Computed values

With PBE+D3(BJ), we obtain for ZnCdTe2 (space group P4/mmm) (remark: doubtful: it includes the strain energy of another functional's geometry) an energy of mixing from CdTe and ZnTe in the Fm-3m structure of 35.05 meV/atom.